second saddle point on the path by which water cleaves the Si–N bond of the SiCN model compound SiF3-N(CH3)SiH3 in aqueous solution, 3 further explicit waters, in pure water, associative path; at this point: H transfer
functional: B3LYP-D4/C-PCM
distance between the central Si and the leaving N: 1.735 Å
magnitude of the imaginary frequency ν‡: 32 cm⁻¹

the first intermediate in the aqueous cleavage of the Si-N bond of Si(OH)3-NHSiH3 (a cluster model of silicon nitride) by F⁻, 6 further explicit waters, etchant at 1 mol/L, associative path; at this point: adduct
functional: B3LYP-D4/C-PCM
distance between the central Si and the leaving N: 1.736 Å
length of the new Si-F bond: 1.783 Å
angle between the newly formed bond and the leaving-group bond: 88 °